DFT results

compound	symmetry	system	functional	remark	calculated widest gap near the Fermi level [eV]	calculated gap between filled and empty levels [eV]	lab value
monoclinic InMgSiN₃	Cc	Al(Si) center, 1-in-8 replacement	HSE06 hybrid DFT	doubtful: the run may have ended in a false, metastable or unconverged electronic or spin state	3.132	0.000	-
trigonal Mo₂ZnMgN₄	P3̄m1	P(N) center (next to 3 Mg and 3 Mo), 1-in-16 replacement	HSE06 hybrid DFT	-	1.060	1.060	-
triclinic ZrSe₂Br₂	P1̄	-	HSE06+D3(BJ)	-	2.030	2.030	-
In8P3As5	R3m	neutral O interstitial, 48-atom cell	HSE12s	-	0.751	0.751	-
Zn8Se3Te5	Cm	Bi substituting for Te (site 5 of 5), 10% Bi	r²SCAN+D4	-	0.626	0.000	-
orthorhombic AlCuSeTe	I2₁2₁2₁	-	r2SCAN meta-GGA	-	1.204	1.204	-
rhombohedral TiBaO₃	-	Pd(Ti) center, 1-in-9 replacement	r2SCAN meta-GGA	-	1.988	1.988	TiBaO3 (P4mm): band gap 3.1 eV (undoped, approximate)
orthorhombic HgCdS₂	Pna2₁	Se(S) center (site 2 of 2), 1-in-16 replacement	DFT (PBEsol)	-	0.246	0.246	-